formula  functional  remark  result
the reaction Mo((CH3)3CN)2(N(CH3)2)2* → Mo(CH3C(CH2)(CH3)N)((CH3)3CN)(N(CH3)2)2* + H* on Mo(321)  harmonic transition-state theory on optB88-vdW//rev-vdW-DF2  the same calculation in rev-vdW-DF2 missed its lab check on barriers  log10 of the forward rate constant in s⁻¹ (200 °C) 7.6; log10 of the forward rate constant in s⁻¹ (300 °C) 8.5; log10 of the forward rate constant in s⁻¹ (400 °C) 9.2; log10 of the backward rate constant in s⁻¹ (300 °C, per site at unit coverages) -0.6; log10 of the reaction probability per collision from the gas (300 °C) 0.0
H-transfer step from adsorbed CH3C(C)C(C)CH to the Ru(10-11) surface, CH3C(C)C(C)CH* → CH2C(C)C(C)CH* + H*  harmonic transition-state theory on optB88-vdW//rev-vdW-DF2  the same calculation in rev-vdW-DF2 missed its lab check on barriers  log10 of the forward rate constant in s⁻¹ (200 °C) 7.1; log10 of the forward rate constant in s⁻¹ (300 °C) 8.0; log10 of the forward rate constant in s⁻¹ (400 °C) 8.7; log10 of the backward rate constant in s⁻¹ (300 °C, per site at unit coverages) 6.2